Simulation summary

optB88-vdW gives AlGa₂InSe₆ in No. 146 (-3% uniaxial strain along [0001], other dimensions held) an energy relative to the unstrained cell of 6.717 meV/atom and a uniaxial stress, positive in tension of -3.123 GPa.
PBE predicts that TaLaO₄ in No. 115 has a calculated smallest direct gap of 2.512 eV.
PBEsol predicts that TaZrGe₂ in No. 25 has a volume of 17.7 Å³ per atom.
HSE06@PBE gives a two-dimensional (2D) nanosheet of Ga₂SeS a calculated band gap of 2.82 eV.